formula & symmetry & system & functional & remark & result \\
\hline
hexagonal GaN & - & Cu replacing Ga, spin-1/2 defect with q = -1, phonon-electron scattering omitted, mean over crystal directions & HSE06 (partly with r²SCAN force constants) + T-matrix and Boltzmann transport & the same calculation in r2SCAN missed its lab check on dopants that give free carriers; the defect's scattering is probably a little low; leaves out scattering by the defect's spin or reorientation & lattice thermal conductivity at 300 K (1e17 defects/cm³) 237 W/(m K); lattice thermal conductivity at 300 K (1e18 defects/cm³) 226 W/(m K); lattice thermal conductivity at 300 K (1e19 defects/cm³) 172 W/(m K); lattice thermal conductivity at 300 K (1e20 defects/cm³) 77.6 W/(m K) \\
zinc-blende GaP & - & Cu interstitial, [defect] = 1×10²⁰ cm⁻³, q = +1, ignoring scattering from mobile carriers & HSE06 (partly with r²SCAN force constants) + T-matrix and Boltzmann transport & the same calculation in r2SCAN missed its lab check on dopants that give free carriers; the defect's scattering is probably a little low; may not be converged in the phonon mesh & lattice thermal conductivity at 300 K (with only the defect's force-constant change, as if it had no mass) 71.9 W/(m K) \\
4H-SiC & P63mc, hexagonal & Y replacing C, 4H polytype, C k site, charge state +2, 1 unpaired electron, Y relaxed off-site, free-carrier scattering neglected, defect concentration 1×10²⁰ cm⁻³ & HSE06 (partly with r²SCAN force constants) + T-matrix and Boltzmann transport & the same calculation in r2SCAN missed its lab check on dopants that give free carriers; the defect's scattering is probably a little low; leaves out scattering by the defect's spin or reorientation; from a small supercell, whose images affect the defect strongly & lattice thermal conductivity at 300 K (perpendicular to c) 115 W/(m K); lattice thermal conductivity at 300 K (along c) 112 W/(m K) \\
wurtzite AlN & P63mc, hexagonal & W interstitial, uncharged defects, concentration 1×10^20 cm^-3 & r²SCAN + T-matrix and Boltzmann transport & this method missed its lab check & lattice thermal conductivity at 300 K (perpendicular to c) 78.7 W/(m K); lattice thermal conductivity at 300 K (along c) 85.3 W/(m K) \\
cubic C & Fd-3m, cubic & Si interstitial, charge state -1, 1 unpaired electron, free-carrier scattering neglected, defect concentration 1 × 10²⁰ cm⁻³ & r²SCAN + T-matrix and Boltzmann transport & this method missed its lab check on dopants that give free carriers; leaves out scattering by the defect's spin or reorientation & lattice thermal conductivity at 300 K (free paths limited by boundaries to 20 nm) 57.2 W/(m K); lattice thermal conductivity at 300 K (free paths limited by boundaries to 100 nm) 140 W/(m K); lattice thermal conductivity at 300 K (free paths limited by boundaries to 1000 nm) 266 W/(m K) \\
zinc-blende InP & F-43m, cubic & Ta replacing In, uncharged, 2 unpaired e⁻ & PBEsol (partly with r²SCAN force constants) + T-matrix and Boltzmann transport & the same calculation in r2SCAN missed its lab check; leaves out scattering by the defect's spin or reorientation; from a small supercell, whose images affect the defect strongly & lattice thermal conductivity at 300 K (1e17 defects/cm³) 51.1 W/(m K); lattice thermal conductivity at 300 K (1e18 defects/cm³) 50.5 W/(m K); lattice thermal conductivity at 300 K (1e19 defects/cm³) 46.0 W/(m K); lattice thermal conductivity at 300 K (1e20 defects/cm³) 29.3 W/(m K); lattice thermal conductivity at 300 K (1e21 defects/cm³) 13.0 W/(m K) \\
β-Si3N4 & - & Sb replacing Si, charge state -1, off-site Sb (interstitial–vacancy-like), free-carrier scattering neglected, directionally averaged & HSE06 (partly with r²SCAN force constants) + T-matrix and Boltzmann transport & the same calculation in r2SCAN missed its lab check on dopants that give free carriers; the defect's scattering is probably a little low; rough, as it's largely extrapolated to long waves; this method makes the pure crystal's conductivity far too high & lattice thermal conductivity at 300 K (1e21 defects/cm³) 21.1 W/(m K) \\
c-BAs & - & O replacing As, 1E20 defects/cm3 of charge +1, O relaxes away from the ideal site, phonon scattering by carriers not included & HSE06 (partly with r²SCAN force constants) + T-matrix and Boltzmann transport & the same calculation in r2SCAN missed its lab check on dopants that give free carriers; from a small supercell, whose images affect the defect strongly & lattice thermal conductivity at 300 K (free paths limited by boundaries to 20 nm) 15.8 W/(m K); lattice thermal conductivity at 300 K (free paths limited by boundaries to 100 nm) 33.0 W/(m K); lattice thermal conductivity at 300 K (free paths limited by boundaries to 1000 nm) 54.4 W/(m K) \\
wurtzite InN & P63mc & Zn on In's site, charge -1, no free-carrier scattering, 1e20 defects/cm³, averaged over directions & r²SCAN + T-matrix and Boltzmann transport & this method missed its lab check on dopants that give free carriers; the defect's scattering is probably a little low & lattice thermal conductivity at 300 K (with only the defect's force-constant change) 87.1 W/(m K) \\
wurtzite ZnO & - & Ge replacing Zn, defect charge +2, conc. 1E20 cm-3, w/o free-carrier scattering, directional avg. & PBEsol (partly with r²SCAN force constants) + T-matrix and Boltzmann transport & the same calculation in r2SCAN missed its lab check on dopants that give free carriers & lattice thermal conductivity at 300 K (with only the defect's mass change) 46.2 W/(m K) \\
rhombohedral ZnInGaO4 & R3m, rhombohedral & Si replacing Ga, ordered structure, charge state +1, phonon-carrier scattering neglected, defect concentration 1×10²⁰ cm⁻³, directionally averaged & PBEsol (partly with r²SCAN force constants) + T-matrix and Boltzmann transport & the same calculation in r2SCAN missed its lab check on dopants that give free carriers; the defect's scattering is probably a little low; the real, disordered material conducts heat much less well & lattice thermal conductivity at 300 K (free paths limited by boundaries to 20 nm) 5.13 W/(m K); lattice thermal conductivity at 300 K (free paths limited by boundaries to 100 nm) 9.17 W/(m K); lattice thermal conductivity at 300 K (free paths limited by boundaries to 1000 nm) 15.7 W/(m K) \\
corundum-type Ga2O3 & - & Ti replacing Ga, defect charge +1, conc. 1E20 cm-3, w/o free-carrier scattering, directional avg. & PBEsol (partly with r²SCAN force constants) + T-matrix and Boltzmann transport & the same calculation in r2SCAN missed its lab check on dopants that give free carriers & lattice thermal conductivity at 300 K (with only the defect's mass change) 15.1 W/(m K) \\